At the HSE06 hybrid DFT level, a near-interface H_i at the InP(001)/pseudomorphic In₀.₅Ga₀.₅As interface (3.4 Å into the InP from interface 1, bonded to 1 P at charge +1, bonded to 1 In at charge -1) (remark: one site in one model; one charge is only metastable; its depth differs with its charge; this method missed its lab check; includes rebonding) shows an optical (vertical) defect level for charge 0 → -1, referenced to the valence band edge of In₀.₅Ga₀.₅As of 1.27 eV, a relaxation energy after the vertical transition from charge 0 to -1 of 0.73 eV and a mass-weighted structural difference between the equilibrium geometries in charge states 0 and -1 of 7.8 amu^½ Å.
According to HSE06 hybrid DFT, arsenic vacancy near the Al₂O₃/In₀.₅Ga₀.₅As(110) interface (5.0 Å into the In0.5Ga0.5As from interface 1, the upper (110) face of In0.5Ga0.5As against Al2O3, at a site bonded to 2 Ga + 2 In) (remark: one site in one model; one charge is only metastable; includes a wider rearrangement of the stack; not converged with the cell's size; this method missed its lab check; includes rebonding) has an optical (vertical) defect level for charge -2 → -3, referenced to the valence band edge of In₀.₅Ga₀.₅As of 1.16 eV, a relaxation energy after the vertical transition from charge -2 to -3 of 0.28 eV and a mass-weighted structural difference between the equilibrium geometries in charge states -2 and -3 of 7.0 amu^½ Å.